Q: What does TASK give for interstitial H near the interface of amorphous Al2O3 on monolayer MoS2 (0.4 Å into the monolayer MoS2 from interface 1, bonded to 1 O at charge +1, bonded to 1 S at charge -1) (remark: one site in one model; includes a wider rearrangement of the stack; its depth differs with its charge; the same calculation in HSE06 missed its lab check)?
A: The effective correlation energy U_eff at charge state 0 is -2.32 eV.

Task: estimate the RPBE on rescaled r2SCAN geometries result for O_i in NbC (niobium carbide) (Fm-3m) (preferred site, O from H2O with H2 evolution) (remark: not checked against measurements; the defect's cell may have distorted, which slightly raises its energy).
Answer: solution energy E_sol excluding zero-point energy 4.19 eV and energy of dissolution (r2SCAN ZPVE included) 3.95 eV

Task: estimate the r2SCAN-D4//ωB97X-D3(BJ) result for the gas-phase ion-pair formation e⁻ + SeMe(NHtBu) → SeMe⁻ + NHtBu⁺ (rearranged) + e⁻ (remark: not checked against measurements).
Answer: 0 K thermochemical threshold energy 5.49 eV

Q: What does HSE06-D3(BJ)//r2SCAN+rVV10 with a CCSD(T) cluster correction give for the etch step (*Si)3CH + CF3(g) → (*Si)3C• + CHF3(g) (CF3• taking H) on (000-1)-oriented 4H-SiC in which every outermost carbon atom carries one hydrogen atom (0.98 nm² surface cell) (remark: not checked against measurements; on the hexagonally stacked one of this polytype's two terraces)?
A: The energy of adsorption before reaction (negative = favourable) is -0.16 eV, the relative energy of the separated products (separated reactants = 0) is -0.32 eV, the reaction energy before product desorption (relative to isolated reactants) is -0.58 eV and the desorption energy of the gas-phase product is 0.26 eV.

Q: What does harmonic transition-state theory on optB88-vdW//rev-vdW-DF2 give for the reaction Ir(MeCp)(cod)* + O* → Ir(cyclo[C(CH2)CHCHCHCH])(cod)* + OH* on Ir(211) precovered with 7.7 O per nm² (1.82 nm² cell, cod: 1,5-cyclooctadiene) (remark: the same calculation in rev-vdW-DF2 missed its lab check on clean surfaces' barriers; an adsorbed state may be short-lived; may be too fast, as any rise to the separated fragments isn't counted)?
A: The 200 °C forward rate constant per site at unit coverages, log10(k/s⁻¹) is 1.4, the 300 °C forward rate constant per site at unit coverages, log10(k/s⁻¹) is 3.4 and the 400 °C forward rate constant per site at unit coverages, log10(k/s⁻¹) is 4.8.

Task: estimate the harmonic transition-state theory on r2SCAN+rVV10//rev-vdW-DF2 result for the reaction Ti(cyclo[CCHCHCHCH])Cl3* → TiCl3* + cyclo[CCHCHCHCH]* on Si/Ti-terminated C54-TiSi2(131) (axes a < b < c) (remark: the same calculation in rev-vdW-DF2 missed its lab check on barriers; an adsorbate's ring lies on the surface, and has nearly left its metal; close to its periodic image, so may depend on the cell's size; the saddle has no imaginary mode on a rigid slab; the barrier may be too low, as DFT didn't follow the whole path; the saddle is mainly another motion than the bond's breaking).
Answer: log₁₀ of the forward rate constant kf (s⁻¹) at 200 °C -0.3, log₁₀ of the forward rate constant kf (s⁻¹) at 300 °C 2.0 and log₁₀ of the forward rate constant kf (s⁻¹) at 400 °C 3.6

Q: What does HSE06 ΔSCF give for a Hf atom (bonded to 1 H at 1.98 Å and 5 O at 2.00 to 2.16 Å; bonded to the added H; 0.9 Å into the amorphous HfO2 from the interface) at interstitial H (charge -1; 2.3 Å into the amorphous HfO2 from the interface) in a stack of amorphous HfO2 on amorphous Al2O3 (remark: atoms' shifts narrowly missed their lab check; one small model of the interface; the frozen core made Hf's shifts 21% too large in test molecules)?
A: The hafnium 4f binding energy minus its average over the interior of the amorphous HfO2 lacking the defect is -0.56 eV.

Q: What does r2SCAN meta-GGA give for an In atom (bonded to 5 O; 3.27 Å from the defect) at an O vacancy with one H 2.7 Å away (charge -1; as H on metal; the missing O was bonded to 1 In and 3 Zn; the metals nearest to the vacant site are In at 1.4 Å, Zn at 2.2 Å, Zn at 2.4 Å, Zn at 3.0 Å and In at 3.2 Å) in amorphous InGaZnO4 (remark: not checked against measurements; a learned potential made the glass; metals trap two of the electrons, and in HSE06 such forms are almost never as stable as charge +1; includes a lasting rearrangement of the glass; without the cell's charged background, about 0.2 eV higher per unit of positive charge; with the core hole its sign may differ)?
A: The In 1s binding energy shift in the initial-state approximation, relative to the In mean in the pristine film is 0.30 eV and the defect-induced initial-state shift in the In 1s binding energy of the same atom is -0.03 eV.

Task: estimate the HSE06 on r2SCAN geometries result for a Zn atom (bonded to 4 O; 2.70 Å from the defect) at an O vacancy (charge 0; the missing O was bonded to 4 Zn; nearest metals Zn at 1.6 Å, Zn at 1.8 Å, Zn at 1.8 Å, Zn at 2.2 Å and Zn at 2.7 Å) in amorphous In-Zn-O with In:Zn = 1:5 (remark: such values missed their lab check; a learned potential made the glass; it may ionize in a larger cell).
Answer: C_Q(⁶⁷Zn) 8.3 MHz

Task: estimate the r2SCAN+rVV10 result for the etch step H2O2(g) → H2O (near the surface, with no covalent bond to it) + O (on the site's neighbour Ge and a further Ge), with the surface's Ge-Ge parted (the first reaction of H2O2 near the Si-Ge back bond of (*Ge)(*GeH)(*Si)SiH) on H-terminated Si0.5Ge0.5(100)-(2×1) with one H per dimer atom (near the site: one Ge that starts bonded to Si at 2.40, Ge at 2.43, Ge at 2.45 and Ge at 2.45 Å, 1.22 nm² cell) (remark: one random arrangement of the alloy).
Answer: TS bond distance of the O–O bond cleaved in the reaction 1.86 Å and lower bound for the imaginary wavenumber at the transition state 489 1/cm

Task: estimate the HSE06 at r2SCAN's lattice result for C on Si's site next to interstitial Cu in α-quartz SiO2 (P3221) (charge 0, C1 symmetry, local vibrational mode: the highest of 3, mainly a stretch of O-C) (remark: its lab check passed, but had no case like this).
Answer: harmonic wavenumber ν̃ 1469 1/cm

Q: What does r2SCAN molecular dynamics give for the recoil ejection of N from the surface of clean Mo(100) + 7.6 N/nm² (PKA: N with 4 N–Mo bonds to the surface, depth from topmost atom: 0.03 Å, E_PKA = 7.563 eV, direction: outward normal, cell: 0.79 nm², temperature: 0 K, one trajectory)?
A: The spin moment inside the atomic spheres of the nitrogen at 5.42 fs is 0.00 μ_B, the spin moment inside the atomic spheres of the nitrogen at 11.67 fs is 0.00 μ_B, the spin moment inside the atomic spheres of the nitrogen at 18.35 fs is 0.92 μ_B, the spin moment inside the atomic spheres of the nitrogen at 29.52 fs is 1.49 μ_B, the spin moment inside the atomic spheres of the nitrogen at 44.87 fs is 1.71 μ_B and the spin moment inside the atomic spheres of the nitrogen at 64.52 fs is 1.82 μ_B.

Task: estimate the r2SCAN meta-GGA result for a threefold-coordinated Si atom with one dangling bond and three O neighbours, near the interface between SiO2 and Si0.5Ge0.5(001) strained to the Si lattice (3.6 Å into the amorphous SiO2 from interface 2, total charge 0, reaction: Si-H + H2O → Si-OH + H2) (remark: one path at one site in one model; an end point may not be fully relaxed; the products have a lower arrangement; not checked against measurements).
Answer: activation energy for the reverse reaction, Ea,r 2.00 eV and EFS − EIS -0.49 eV

Q: What does PBE0-D3(BJ)//ωB97X-D3(BJ) give for the complex of Rh(CH3)Cl2 with Ga(CH3)2Cl formed when RhCl3 and Ga(CH3)3 exchange ligands in the gas phase (in the singlet electronic state) (remark: not checked against measurements; a ground state's spin is unsure)?
A: The ΔH(298 K) relative to separated reactants is -302.9 kJ/mol.

Q: What does r2SCAN meta-GGA give for Be on Al's site next to Hf on Al's site in wurtzite AlN (P63mc) (in its lowest form at each charge) (remark: not checked against measurements)?
A: The defect relaxation volume for q = 0 is 3.0 Å³, the strain derivative of the formation energy in charge state 0 under tensile biaxial strain in the (001) plane is -134 meV/%, the strain derivative of the defect formation energy for uniaxial stress along [100] (tensile strain positive), charge state 0, minimum over defect orientations is -48 meV/% and the strain derivative of the defect formation energy for uniaxial stress along [100] (tensile strain positive), charge state 0, maximum over defect orientations is -46 meV/%.

Task: estimate the optB86b-vdW on r2SCAN geometries result for In_B in TiB2 (titanium diboride) (P6/mmm) (remark: not checked against measurements; may not be converged with the cell's size).
Answer: defect formation energy of dissolved In, chemical potentials fixed by bulk In and bulk B 8.57 eV

Task: estimate the HISS + one-dimensional multiphonon theory with HSE06 coupling result for the Ta_Hf–Sn_Hf complex in baddeleyite-type hafnium oxide (total magnetization (μB): 0 for q = +1, 1 for q = 0, metastable minimum for q = 0) (remark: one charge is never the lowest (negative U); from an extrapolated curve; near or past the s-wave limit, so it only shows fast capture; such values missed their lab check badly, and real capture can be far faster).
Answer: direct MPE electron capture cross section at 300 K (initial charge +1) 4.8e-14 cm²

Task: estimate the r2SCAN meta-GGA result for a Ga atom (bonded to 4 O; 3.96 Å from the defect) at an O vacancy (charge 0; the missing O was bonded to 1 Ga and 2 Zn; nearest metals Ga at 1.5 Å, Zn at 1.5 Å, Zn at 2.1 Å, Ga at 3.2 Å and Zn at 3.4 Å) in amorphous Ga-Zn-O with Ga:Zn = 1:2 (remark: not checked against measurements; a learned potential made the glass; with the core hole its sign may differ).
Answer: Ga 1s binding energy shift in the initial-state approximation, relative to the Ga mean in the pristine film -0.21 eV and defect-induced initial-state shift in the Ga 1s binding energy of the same atom 0.02 eV

Task: estimate the harmonic transition-state theory on optB88-vdW//rev-vdW-DF2 result for Co(CH3C(O)CHC(CH2)O)(acac)2* → Co(acac)2* + CH3C(O)CHC(CH2)O* at the cobalt (0001) surface (acac: acetylacetonate) (remark: the same calculation in rev-vdW-DF2 missed its lab check on barriers; close to its periodic image, so may depend on the cell's size; only an estimate, as no saddle converged).
Answer: log₁₀ of the forward rate constant kf (s⁻¹) at 200 °C -1.8, log₁₀ of the forward rate constant kf (s⁻¹) at 300 °C 0.4, log₁₀ of the forward rate constant kf (s⁻¹) at 400 °C 2.0 and log10 kb (s⁻¹ per site, unit coverages) at 300 °C -0.5

Q: What does PBEsol on HSE06 geometries give for Fe_C in cubic diamond (carbon) (charge -1, spin 1/2, about C3v symmetry, nucleus: Fe with 4 C at 1.75 Å, part of the defect and with the most spin)?
A: The net spin within the atom's Voronoi cell is 0.523 electrons.

Q: What does r2SCAN+rVV10 give for the reaction AsH3(g) → AsH2* + H* (dissociative adsorption; AsH2 goes to the Ga atom and H to the As atom) at two bonded surface atoms (bare Ga and bare As) on clean GaAs(110), strained by −1.5% in its plane (1.31 nm² cell)?
A: The d(As–Ga) at the TS (bond formed) is 2.59 Å, the d(H–As) at the TS (bond formed) is 1.86 Å, the R(As-H) in the transition-state geometry, bond broken is 2.04 Å and the lower bound on ν‡ (imaginary mode, absolute value) is 622 1/cm.

Task: estimate the rev-vdW-DF2//r2SCAN+rVV10 result for the reaction Hf* + 4 F* + 3 Al(CH3)3(g) → Hf vacancy + HfF(CH3)3(g) + 3 AlF(CH3)2(g) at a top Hf atom (originally bonded to 6 F) on HfF4(-111) (1.78 nm² cell) (remark: r2SCAN+rVV10 missed its lab check on which materials etch).
Answer: total reaction energy per atom removed 3.09 eV

Task: estimate the LDA on r2SCAN+rVV10 geometries result for a shorted metal-ferroelectric-metal structure of Pca2_1 ZrO2(001) with Ti-terminated TiN(111) as top and bottom electrodes (8 cation planes thick, rock-salt TiN strained to fit the film, abrupt single-domain model, polarization counted from cubic fluorite, with 1 O removed for each outermost cation at its top interface, polarized away from the top interface) (remark: the same calculation in HSE06 missed its lab check; a band edge is near the Fermi level in r2SCAN+rVV10, so carriers may spill into the film; electrons in the film probably pin an interface's barrier).
Answer: electron injection barrier at the electrode from which the polarization points away 0.90 eV, electron injection barrier at the electrode to which the polarization points 0.26 eV, EF − EV at the interface that the polarisation points away from 2.93 eV and p-type Schottky barrier with polarisation pointing towards the interface 3.57 eV

Task: estimate the r2SCAN+rVV10 result for anatase TiO2 with 1 B for Ti and 1 interstitial H in 16 formula units (lowest arrangement found, stress-free, space group P1, the ideal anatase cell's axes a ≤ b) (remark: not checked against measurements; includes local shifts around the defects).
Answer: avg. Ti polar shift ∥ a 0.008 Å, average polar shift of Ti in the b direction 0.010 Å, mean polar off-centring of titanium along the c axis 0.005 Å and ionic dipole moment per unit volume from formal charges 12.6 μC cm⁻²